We ran r2SCAN ΔSCF on r2SCAN+rVV10 geometries on a surface In atom (bonded to 5 O, and to Cl of the adsorbate; 1.2 Å below the adsorbate-free surface's top heavy atom) beside reacted TaCl5 (split into Cl4Ta (on In and O) and Cl (on Ga)) on amorphous InGaZnO4 surface with OH at an areal density of 6.9 nm⁻² (surface coverage 0.86 nm⁻²) (remark: its lab check passed, but had no case like this; one small patch, and a learned potential made the glass; the surface is metastable, as it has a lower form; other products may be lower) and found that its In 3d5/2 chemical shift referenced to the substrate's own In 3d5/2 line is 0.57 eV, its In 3d5/2 initial-state shift vs. the substrate line is 0.36 eV and its final-state contribution to the In 3d5/2 core-level shift relative to the substrate peak is 0.21 eV.